DFT results

hexagonal Nb2Fe3Rh (space group P6_3/mmc, hexagonal)
functional: r2SCAN
interband ε2 (0.5 eV): 133
interband ε2 (0.75 eV): 92
interband ε2 (1 eV): 56
interband ε2 (1.25 eV): 45
interband ε2 (1.5 eV): 39
interband ε2 (2 eV): 28

rhombohedral ScZr4Se8 (space group R-3m, rhombohedral)
functional: r2SCAN
interband ε2 (0.5 eV): 7.2
interband ε2 (0.75 eV): 5.6
interband ε2 (1 eV): 1.6
interband ε2 (1.25 eV): 1.6
interband ε2 (1.5 eV): 4.0
interband ε2 (2 eV): 6.9

rhombohedral Sr2Cu6Al3 (space group R-3c, rhombohedral)
functional: r2SCAN
interband ε2 (3 eV): 10
interband ε2 (5 eV): 4.4

tetragonal NiRh2 (space group P4/nmm, tetragonal)
functional: r2SCAN
interband ε2 (3 eV): 15
interband ε2 (5 eV): 4.3

orthorhombic Ca3YSe4 (space group Cmmm, orthorhombic)
functional: r2SCAN+rVV10
interband ε2 (0.5 eV): 0.08
interband ε2 (0.75 eV): 0.05
interband ε2 (1 eV): 1.7
interband ε2 (1.25 eV): 0.91
interband ε2 (1.5 eV): 0.58
interband ε2 (2 eV): 0.49

trigonal InHfS2 (space group P3m1, trigonal)
functional: r2SCAN+rVV10
interband ε2 (0.5 eV): 18
interband ε2 (0.75 eV): 30
interband ε2 (1 eV): 14
interband ε2 (1.25 eV): 5.7
interband ε2 (1.5 eV): 2.6
interband ε2 (2 eV): 2.1

monoclinic Ba3Zn2Sb2As2 (space group C2/m, monoclinic)
functional: r2SCAN+rVV10
interband ε2 (0.5 eV): 2.8
interband ε2 (0.75 eV): 1.2
interband ε2 (1 eV): 1.5
interband ε2 (1.25 eV): 2.3
interband ε2 (1.5 eV): 2.4
interband ε2 (2 eV): 5.8

Sr2Au15Sn2 (space group R-3m)
functional: r2SCAN
interband ε2 (3 eV): 9.5
interband ε2 (5 eV): 5.0

monoclinic La2Ni2Sn (space group C2/c, monoclinic)
functional: r2SCAN
interband ε2 (3 eV): 14
interband ε2 (5 eV): 7.5

tetragonal ScPd5S (space group P4/mmm, tetragonal)
functional: r2SCAN
interband ε2 (0.5 eV): 31
interband ε2 (0.75 eV): 17
interband ε2 (1 eV): 16
interband ε2 (1.25 eV): 31
interband ε2 (1.5 eV): 43
interband ε2 (2 eV): 25

o-zirconium ruthenium phosphide
functional: r2SCAN
interband ε2 (0.5 eV): 26
interband ε2 (0.75 eV): 16
interband ε2 (1 eV): 13
interband ε2 (1.25 eV): 24
interband ε2 (1.5 eV): 30
interband ε2 (2 eV): 25

Fe3Rh2Pd (space group P4/mmm)
functional: r2SCAN
interband ε2 (0.5 eV): 43
interband ε2 (0.75 eV): 31
interband ε2 (1 eV): 24
interband ε2 (1.25 eV): 23
interband ε2 (1.5 eV): 24
interband ε2 (2 eV): 24

monoclinic TaNi2Se2S (space group P2_1/m, monoclinic)
functional: r2SCAN+rVV10
interband ε2 (3 eV): 12
interband ε2 (5 eV): 4.8

rhombohedral Sc2Rh2Zn15 (space group R-3m, rhombohedral)
functional: r2SCAN
interband ε2 (3 eV): 15
interband ε2 (5 eV): 8.3

hexagonal Ta3SbS8 (space group P6_3mc, hexagonal)
functional: r2SCAN
interband ε2 (3 eV): 7.7
interband ε2 (5 eV): 7.5

Ba2PtAuN (space group P4/mmm)
functional: r2SCAN+rVV10
interband ε2 (3 eV): 3.2
interband ε2 (5 eV): 5.6

ScPt6Ga (space group P4/mmm)
functional: r2SCAN
interband ε2 (0.5 eV): 14
interband ε2 (0.75 eV): 25
interband ε2 (1 eV): 33
interband ε2 (1.25 eV): 35
interband ε2 (1.5 eV): 27
interband ε2 (2 eV): 28

Sr2Au2Ga (space group C2/m)
functional: r2SCAN
interband ε2 (0.5 eV): 75
interband ε2 (0.75 eV): 42
interband ε2 (1 eV): 29
interband ε2 (1.25 eV): 19
interband ε2 (1.5 eV): 16
interband ε2 (2 eV): 13

tetragonal Pd2PtAu9 (space group P4/mmm, tetragonal)
functional: r2SCAN
interband ε2 (3 eV): 12
interband ε2 (5 eV): 5.2

Ba6Sn2NF (space group Fm-3m)
functional: r2SCAN+rVV10
interband ε2 (0.5 eV): 13
interband ε2 (0.75 eV): 12
interband ε2 (1 eV): 11
interband ε2 (1.25 eV): 10
interband ε2 (1.5 eV): 9.8
interband ε2 (2 eV): 13

hexagonal CuNb3Se6 (space group P6_3/mcm, hexagonal)
functional: r2SCAN
interband ε2 (3 eV): 9.4
interband ε2 (5 eV): 11

hexagonal ScZnSn (space group P6_3/mmc, hexagonal)
functional: r2SCAN
interband ε2 (0.5 eV): 33
interband ε2 (0.75 eV): 31
interband ε2 (1 eV): 40
interband ε2 (1.25 eV): 36
interband ε2 (1.5 eV): 29
interband ε2 (2 eV): 19

orthorhombic Y2Rh3Ir2B4 (space group Fmmm, orthorhombic)
functional: r2SCAN
interband ε2 (0.5 eV): 26
interband ε2 (0.75 eV): 18
interband ε2 (1 eV): 24
interband ε2 (1.25 eV): 33
interband ε2 (1.5 eV): 25
interband ε2 (2 eV): 22

Fe6GaSi (space group P4/mmm)
functional: r2SCAN
interband ε2 (3 eV): 14
interband ε2 (5 eV): 8.1